First-principles data

Task: estimate the PET-OMat-S (machine-learned potential) result for ordered In<sub>0.6</sub>Ga<sub>0.4</sub> (I4/mmm, tetragonal).
Answer: K<sub>0</sub> 37 GPa

Q: What does PBE give for a Sb atom occupying a Si lattice site in ordered Pt<sub>2</sub>Ge<sub>0.5</sub>Si<sub>0.5</sub> (C2/m, monoclinic) (1 in 4)?
A: The a-axis lattice constant is 7.521 Å, the cell parameter along the b axis is 4.003 Å, the c is 7.522 Å, the doped-site bond distance d<sub>avg</sub>, averaged over the 8 nearest neighbours is 2.667 Å and the change in cell volume per atom is 3.359 %.

Q: What does AM05 give for S substituting for N (next to 3 La, 1 N and 3 Ti) in La2TiMoN4 (P-6m2) (1 in 16)?
A: The density of electronic states g(E) within roughly 0.4 eV on either side of the Fermi level is 0.290 states/eV per atom.

Q: What does r2SCAN give for a Mo atom occupying a Ta lattice site (site 2 of 2) in C<sub>5</sub>Ta<sub>4</sub>Zr (C2/m, monoclinic) (1 in 12)?
A: The a-axis lattice constant is 10.56 Å, the cell parameter along the b axis is 3.179 Å, the c is 7.804 Å, the doped-site bond distance d<sub>avg</sub>, averaged over the 6 nearest neighbours is 2.272 Å and the change in cell volume per atom is -0.281 %.